Computed values

Q: What does r2SCAN with semicore states give for a Ga atom (bonded to 4 O at 1.83 to 1.88 Å) in a-InGaZnO4 model prepared by cooling at 270 K/ps (non-defective cell, melt-quench realization 2) (remark: such values missed their lab check; a learned potential made the glass)?
A: The ⁷¹Ga quadrupole coupling constant (C_Q) is -10.6 MHz.